Calculated properties

compound, method, remark, rate per path of hopping in the easiest direction (25 °C) [s⁻¹], rate per path of hopping in the easiest direction (100 °C) [s⁻¹], rate per path of hopping in the easiest direction (250 °C) [s⁻¹], rate per path of hopping in the easiest direction (400 °C) [s⁻¹]
a single Pd adatom on Cu(111), transition-state theory on PBEsol with r2SCAN+rVV10's prefactor, "the same calculation in r2SCAN+rVV10 missed its lab check on barriers; only a scale, as the barrier is under 3 kT", 3.3e+11, 4.7e+11, 6.9e+11, 8.6e+11